{"formula": "NbTi2InB", "sg": "P4/mmm", "xc": "HSE06", "remark": "without LO-TO splitting", "highest-frequency Γ mode without LO–TO splitting [cm^-1]": 706}
{"formula": "AgLaLi2I6", "sg": "P-3m1", "xc": "PET-MAD-S 1.6 (machine-learned potential)", "remark": "without LO-TO splitting", "highest-frequency Γ mode without LO–TO splitting [cm^-1]": 312}
{"formula": "WNbSi2C4", "sg": "P3m1", "xc": "PBEsol", "remark": "without LO-TO splitting", "highest-frequency Γ mode without LO–TO splitting [cm^-1]": 807}
{"formula": "AlGa2ZnCa", "sg": "I-4m2", "case": "(001)-plane biaxial strain: +3%", "xc": "PET-OMAD-S (machine-learned potential)", "remark": "without LO-TO splitting", "highest-frequency Γ mode without LO–TO splitting [cm^-1]": 262}
{"formula": "LaMg3", "sg": "Pm-3m", "xc": "WC", "remark": "without LO-TO splitting", "highest-frequency Γ mode without LO–TO splitting [cm^-1]": 220}
{"formula": "GaRh3CaGe", "sg": "P-6m2", "xc": "PET-MAD-S 1.6 (machine-learned potential)", "remark": "without LO-TO splitting", "highest-frequency Γ mode without LO–TO splitting [cm^-1]": 285}
{"formula": "Al (aluminum)", "sg": "R-3m", "xc": "PET-OMat-S (machine-learned potential)", "remark": "without LO-TO splitting", "highest-frequency Γ mode without LO–TO splitting [cm^-1]": 421}
{"formula": "ordered CuNiAs0.5P0.5", "sg": "P4mm", "xc": "PBEsol", "remark": "without LO-TO splitting", "highest-frequency Γ mode without LO–TO splitting [cm^-1]": 353}
{"formula": "ordered Hf0.5Ti1.5Ge", "sg": "I4mm", "xc": "HSE06", "remark": "without LO-TO splitting", "highest-frequency Γ mode without LO–TO splitting [cm^-1]": 350}
{"formula": "NbAgCo4", "sg": "F-43m", "xc": "r2SCAN", "remark": "doubtful; without LO-TO splitting", "highest-frequency Γ mode without LO–TO splitting [cm^-1]": 352}
{"formula": "SrAg2Se2", "sg": "P-3m1", "xc": "HISS+SOC", "remark": "without LO-TO splitting", "highest-frequency Γ mode without LO–TO splitting [cm^-1]": 164}
{"formula": "K6O2S", "sg": "P-31m", "case": "at 3 GPa", "xc": "PET-OMat-S (machine-learned potential)", "remark": "without LO-TO splitting", "highest-frequency Γ mode without LO–TO splitting [cm^-1]": 323}
{"formula": "In2B5Sb7", "sg": "R3m", "xc": "PBEsol", "remark": "without LO-TO splitting", "highest-frequency Γ mode without LO–TO splitting [cm^-1]": 614}
{"formula": "AgYSe2", "sg": "C2/m", "case": "(010)-plane biaxial strain: -0.5%", "xc": "r2SCAN", "remark": "without LO-TO splitting", "highest-frequency Γ mode without LO–TO splitting [cm^-1]": 205}
{"formula": "BaAsH", "sg": "P2_1/m", "xc": "PET-OMat-S (machine-learned potential)", "remark": "without LO-TO splitting", "highest-frequency Γ mode without LO–TO splitting [cm^-1]": 1898}
{"formula": "ScSbCo2O6", "sg": "R3", "xc": "PET-OMat-S (machine-learned potential)", "remark": "not the ground state; without LO-TO splitting", "highest-frequency Γ mode without LO–TO splitting [cm^-1]": 663}
{"formula": "ordered InAs0.75Sb0.25", "sg": "Pmm2", "xc": "PBEsol", "remark": "without LO-TO splitting", "highest-frequency Γ mode without LO–TO splitting [cm^-1]": 215}
{"formula": "In2BNP2", "sg": "Cm", "xc": "HSE06", "remark": "without LO-TO splitting", "highest-frequency Γ mode without LO–TO splitting [cm^-1]": 943}
{"formula": "Pt3Ru", "sg": "Cmmm", "xc": "PBEsol", "remark": "without LO-TO splitting", "highest-frequency Γ mode without LO–TO splitting [cm^-1]": 210}
{"formula": "Au4Nb", "sg": "I4/m", "xc": "PBEsol", "remark": "without LO-TO splitting", "highest-frequency Γ mode without LO–TO splitting [cm^-1]": 166}
{"formula": "AlInBSb3", "sg": "Pmn2_1", "xc": "PET-OMAD-S (machine-learned potential)", "remark": "without LO-TO splitting", "highest-frequency Γ mode without LO–TO splitting [cm^-1]": 513}
{"formula": "InBr2", "sg": "C2/m", "xc": "PBEsol+D4", "remark": "without LO-TO splitting", "highest-frequency Γ mode without LO–TO splitting [cm^-1]": 240}
{"formula": "Mo2Nb3", "sg": "I4/mmm", "xc": "PET-OMAD-S (machine-learned potential)", "remark": "without LO-TO splitting", "highest-frequency Γ mode without LO–TO splitting [cm^-1]": 234}
{"formula": "SnCdPb2S4", "sg": "R-3m", "xc": "PBEsol", "remark": "without LO-TO splitting", "highest-frequency Γ mode without LO–TO splitting [cm^-1]": 241}
{"formula": "AlSCl", "sg": "P3m1", "case": "+1.5% axial strain along [1-100] at fixed cross-section", "xc": "r2SCAN+D3(BJ)", "remark": "without LO-TO splitting", "highest-frequency Γ mode without LO–TO splitting [cm^-1]": 580}
{"formula": "CdPb3Se4", "sg": "C2/m", "case": "(010)-plane biaxial strain: -2.25%", "xc": "r2SCAN", "remark": "without LO-TO splitting", "highest-frequency Γ mode without LO–TO splitting [cm^-1]": 160}
{"formula": "Ga2NAs", "sg": "P-4m2", "case": "using the Ga2NP cell parameters", "xc": "SevenNet-l3i5+D3(BJ) (machine-learned potential)", "remark": "without LO-TO splitting", "highest-frequency Γ mode without LO–TO splitting [cm^-1]": 452}
{"formula": "Mg2TaCu", "sg": "I4/mmm", "xc": "HSE06", "remark": "without LO-TO splitting", "highest-frequency Γ mode without LO–TO splitting [cm^-1]": 301}
{"formula": "zinc-blende beryllium sulfide", "sg": "F-43m", "case": "-1% [110] uniaxial strain", "xc": "r2SCAN", "remark": "without LO-TO splitting", "highest-frequency Γ mode without LO–TO splitting [cm^-1]": 565}
{"formula": "ZnPtTi", "sg": "P-3m1", "xc": "MACE-MPA-0 (machine-learned potential)", "remark": "without LO-TO splitting", "highest-frequency Γ mode without LO–TO splitting [cm^-1]": 255}
{"formula": "ordered W0.75Mo0.25S1.25Se0.75", "sg": "P3m1", "case": "+1.6% axial strain along [11-20] at fixed cross-section", "xc": "rVV10", "remark": "without LO-TO splitting", "highest-frequency Γ mode without LO–TO splitting [cm^-1]": 431}
{"formula": "Zn2BeMgSe4", "sg": "P3m1", "xc": "PBEsol", "remark": "without LO-TO splitting", "highest-frequency Γ mode without LO–TO splitting [cm^-1]": 512}